DFT results

At the DFT-PBEsol level, CsRbMnF5 [Pmmm, orthorhombic] shows an average volume per atom of 19.8 Å³/atom.
At the DFT (r2SCAN) level, NaScAs2O7 [C2, monoclinic] (biaxially strained by +1% in the (001) plane) shows an average volume per atom of 13.3 Å³/atom.
At the DFT (r2SCAN) level, Hf2PdO [Cmcm, orthorhombic] shows an average volume per atom of 15.0 Å³/atom.
According to DFT (LDA), Ir3Si2 [P-3m1, trigonal] (biaxially strained by +1% in the (0001) plane) has an average volume per atom of 14.0 Å³/atom.
According to DFT (LDA), Fe2AuPdNi4 [P4/mmm, tetragonal] has an average volume per atom of 11.7 Å³/atom.
At the SOGGA level, Hf2Rh2Zn [Immm, orthorhombic] shows an average volume per atom of 16.8 Å³/atom.
According to PET-OMat-S (machine-learned potential), Ag3BiTe4 [C2/m, monoclinic] has an average volume per atom of 28.3 Å³/atom.
According to DFT-PBEsol, PdNi5 [C2/m, monoclinic] (ferromagnetic (010) planes stacked antiferromagnetically) has an average volume per atom of 11.1 Å³/atom.
According to DFT (r2SCAN), TiVO4 [Pmc2_1, orthorhombic] has an average volume per atom of 11.0 Å³/atom.
At the DFT (r2SCAN) level, La3Au3Bi4 [I-43d, cubic] shows an average volume per atom of 28.1 Å³/atom.
According to DFT-PBEsol, Cu12Zn3Sn [P4/mmm] has an average volume per atom of 12.3 Å³/atom.
According to DFT-PBEsol, In4GaSb2As3 [Cm] (+1% biaxial strain in the (100) plane) has an average volume per atom of 29.7 Å³/atom.
According to DFT-PBEsol, Ti3RuZn2 [P4/mmm] has an average volume per atom of 14.6 Å³/atom.
At the DFT-PBEsol level, PdPtCu4Zn6 [I4/mmm, tetragonal] shows an average volume per atom of 12.8 Å³/atom.
According to DFT-PBEsol, VFe2Al [Fm-3m] has an average volume per atom of 11.2 Å³/atom.
According to revTPSS, Cu3Sb [Pm-3m, cubic] has an average volume per atom of 14.1 Å³/atom.